First-principles data

Crystal & Symmetry & Case & Functional & Remark & Result \\
\hline
InSnSb & R3m, rhombohedral & - & DFT-r2SCAN & - & density of states within about 0.2 eV of the Fermi energy 0.408 states/eV per atom \\
AgCu$_2$Sn$_4$ & R$\bar{3}$m, rhombohedral & (10$\bar{1}$1) facet, 7.4 Å film & DFT-r2SCAN & - & density of states within about 0.2 eV of the Fermi energy 0.387 states/eV per atom \\
FrAgF$_5$ & C2/m, monoclinic & - & r2SCAN+rVV10+SOC & - & density of states within about 0.2 eV of the Fermi energy 0.076 states/eV per atom \\
Y$_4$RuNi$_3$ & P4/mmm, tetragonal & (110) facet, 11.8 Å film & SOGGA & - & density of states within about 0.2 eV of the Fermi energy 0.739 states/eV per atom \\
WRhPt & Imm2 & (110) surface, 8.9 Å film & DFT-HSE06 & - & density of states within about 0.2 eV of the Fermi energy 0.607 states/eV per atom \\
Fe4Co3 & R-3m & (10-11) surface, 10.1 Å film & DFT-HSE06 & - & density of states within about 0.2 eV of the Fermi energy 0.236 states/eV per atom; near-E$_F$ spin polarization -0.53 %; highest spin magnetic moment among all atomic sites 3.377 μB \\
Zr$_4$NbC$_4$ & I4/m, tetragonal & - & r2SCAN+SOC & - & density of states within about 0.2 eV of the Fermi energy 0.466 states/eV per atom \\
Zr$_2$RuPd & P4/mmm, tetragonal & (110) facet, 6.8 Å film & WC & - & density of states within about 0.2 eV of the Fermi energy 0.725 states/eV per atom \\
CaRhBi$_2$ & P4/nmm, tetragonal & (100) facet, 9.0 Å film & DFT-PBEsol & - & density of states within about 0.2 eV of the Fermi energy 0.328 states/eV per atom \\
LaPd$_4$Sn$_6$ & - & thin (001)-oriented layer, about 10 Å thick (on the ordered crystal's own axes), with Ge for the outermost Sn & DFT-r2SCAN & doubtful & density of states within about 0.2 eV of the Fermi energy 0.330 states/eV per atom \\
hcp Sn & P63/mmc & (0001) surface, 16.0 Å film & MS0 & - & density of states within about 0.2 eV of the Fermi energy 0.612 states/eV per atom \\
PtNi$_3$Al$_6$ & P3m1, trigonal & (11$\bar{2}$0) facet, 8.1 Å film & DFT-PBEsol & - & density of states within about 0.2 eV of the Fermi energy 0.403 states/eV per atom \\
Cs2Po5 & C2/m & - & HSEsol & - & density of states within about 0.2 eV of the Fermi energy 0.040 states/eV per atom \\
CaIrPtSi2 & P4/nmm & - & DFT-r2SCAN & - & density of states within about 0.2 eV of the Fermi energy 0.347 states/eV per atom \\
Y$_3$NiAl$_3$Ge$_2$ & P$\bar{6}$2m, hexagonal & (10$\bar{1}$0) facet, 17.9 Å film & DFT-PBEsol & - & density of states within about 0.2 eV of the Fermi energy 0.444 states/eV per atom \\
TiAg$_4$ & I4/m, tetragonal & - & DFT-PBEsol & doubtful: the average over energy may be far from the value at the Fermi level itself, and can even change the other way & density of states within about 0.2 eV of the Fermi energy 0.694 states/eV per atom \\
RhCo2Ni & I4/mmm & (100) surface, 7.1 Å film & DFT-PBEsol & - & density of states within about 0.2 eV of the Fermi energy 1.296 states/eV per atom; near-E$_F$ spin polarization -61.19 %; highest spin magnetic moment among all atomic sites 2.004 μB \\
Ni & - & (111) facet, 10.0 Å film & DFT-r2SCAN & - & density of states within about 0.2 eV of the Fermi energy 1.055 states/eV per atom; near-E$_F$ spin polarization -72.52 %; highest spin magnetic moment among all atomic sites 0.771 μB \\
La$_8$PdSn$_2$ & - & thin (001)-oriented layer, about 13 Å thick (on the ordered crystal's own axes) & DFT-HSE06 & - & density of states within about 0.2 eV of the Fermi energy 0.737 states/eV per atom \\
InGe$_6$Te$_8$ & R$\bar{3}$, rhombohedral & nanosheet, 2 layers & DFT-r2SCAN & - & density of states within about 0.2 eV of the Fermi energy 0.525 states/eV per atom \\
TiVFeCo & F$\bar{4}$3m, cubic & (110) facet, 4.1 Å film & DFT-PBEsol & - & density of states within about 0.2 eV of the Fermi energy 1.121 states/eV per atom; highest spin magnetic moment among all atomic sites 0.000 μB \\
TiIrCoSi & F$\bar{4}$3m, cubic & (110) facet, 10.4 Å film & DFT-PBEsol & not the ground state & density of states within about 0.2 eV of the Fermi energy 0.550 states/eV per atom; near-E$_F$ spin polarization 21.27 %; highest spin magnetic moment among all atomic sites 1.149 μB \\
NbMoPd$_4$ & Pmmm, orthorhombic & (110) facet, 9.0 Å film & DFT-r2SCAN & - & density of states within about 0.2 eV of the Fermi energy 0.819 states/eV per atom \\
Te & Pm-3m & (001) surface, 9.5 Å film & OFR2 & doubtful & density of states within about 0.2 eV of the Fermi energy 0.703 states/eV per atom \\